Calculated properties

Within ωB97X-D3(BJ), the activated complex [Ti(CH₃CH(CH₃)O)4·Si₂H₆]‡ of the gas-phase silylation to Ti(CH₃CH(CH₃)O)3(SiH₃) + SiH₃OCH(CH₃)₂ (on the singlet potential energy surface) is found to have a Ti-O distance (breaking bond) of 2.07 Å, a Ti-O Mayer bond order (breaking bond) of 0.37, a Si-Si distance (breaking bond) of 2.49 Å, a Si-Si Mayer bond order (breaking bond) of 0.69, a Ti-Si distance (forming bond) of 2.81 Å and a Ti-Si Mayer bond order (forming bond) of 0.36.